At the r2SCAN level, Ni on Si's site in 3C-SiC (F-43m) (in its lowest form at each charge) (remark: not checked against measurements) shows a relaxation volume of the defect with charge 0 of 1.5 Å^3, a slope of the defect formation energy versus biaxial strain in the (001) plane (tensile positive) for charge state 0 of -29 meV/%, a rate of change of the formation energy with uniaxial-stress tensile strain along [110], q = 0, lowest value over orientations of -15 meV/% and a dE_f/dε for uniaxial stress ∥ [110] (ε > 0 in tension, q = 0, max. over orientations) of -15 meV/%.